{"formula": "tetragonal Pt5TlAs", "sg": "P4/mmm, tetragonal", "case": "free holes", "xc": "HSE06+SOC", "600 K Seebeck coefficient when doped to 1e+18 carriers per cubic centimeter [uV/K]": -3, "600 K Seebeck coefficient when doped to 1e+19 carriers per cubic centimeter [uV/K]": -3, "600 K Seebeck coefficient when doped to 1e+20 carriers per cubic centimeter [uV/K]": -2, "600 K Seebeck coefficient when doped to 1e+21 carriers per cubic centimeter [uV/K]": 6}
{"formula": "tetragonal MnInAlTe4", "sg": "I-4, tetragonal", "xc": "r2SCAN+rVV10", "Te c-axis RMS displacement at 298 K [Å]": 0.123, "298 K rms displacement ⟨u_⊥c²⟩^(1/2) of tellurium atoms [Å]": 0.125}